DFT results

| Formula | Space group | Theory | Result |
|---|---|---|---|
| ZnMg3O4 | Cm, no. 8 | r²SCAN | volume 12 Å³/atom |
| NiTaAs | Pnma, no. 62 | r²SCAN | density 12.41 g/cm³; energy above competing phases 36 meV/atom; cohesive energy 5.61 eV/atom; states at Fermi level 0.12 per eV per atom |